Calculated properties

## Pb2ZrO6 (Pbcn)
hybrid DFT (HSE06) results
theoretical bandgap energy: 2.16 eV